DFT results

Ag2GeSbS4 [Pmn21] by PBEsol => electronic DOS in a window of about ±0.4 eV centered on the Fermi energy 0.221 states/eV per atom
CrPd₅Te [P4/mmm, #123] by r2SCAN+rVV10 (remark: not the ground state) => electronic DOS in a window of about ±0.4 eV centered on the Fermi energy 0.762 states/eV per atom, spin polarization near the Fermi level 61.61 %, largest local magnetic moment (spin contribution) 3.676 μ_B
Sc₃Pt₇Si₄ [P-1, #2], Hf_Sc defect (16-fold site), 1-in-6 replacement by PBEsol => electronic DOS in a window of about ±0.4 eV centered on the Fermi energy 0.488 states/eV per atom
TiNbZn4 [F-43m], neutral B interstitial, 24-atom cell by vdW-DF3-opt2 => electronic DOS in a window of about ±0.4 eV centered on the Fermi energy 0.753 states/eV per atom
Sc₂Pt₄AlGe [Amm2, #38], neutral Al_Pt defect (next to 2 Al, 1 Ge, 4 Pt and 4 Sc), supercell of 24 atoms by HISS => electronic DOS in a window of about ±0.4 eV centered on the Fermi energy 0.225 states/eV per atom
lacunar spinel Mo₄GaSe₈, Zn_Ga defect, 1-in-4 replacement by r2SCAN+rVV10 => electronic DOS in a window of about ±0.4 eV centered on the Fermi energy 0.409 states/eV per atom, spin polarization near the Fermi level -36.32 %, total spin moment per cell 4.961 μ_B, largest local magnetic moment (spin contribution) 0.279 μ_B
Ca3TaO6 [R-3], neutral O vacancy (site 1 of 2), 40-atom cell by PBEsol => electronic DOS in a window of about ±0.4 eV centered on the Fermi energy 0.757 states/eV per atom
La₅SnTe₄ [I4/m, #87], Y_La defect (next to 1 Sn and 5 Te), 1-in-15 replacement by PBEsol => electronic DOS in a window of about ±0.4 eV centered on the Fermi energy 0.561 states/eV per atom